| Formula | Space group | Theory | Formation energy [eV/atom] |
|---|---|---|---|
| Ga5AlAs6 | C222 | DFT-HSE06 | -0.5 |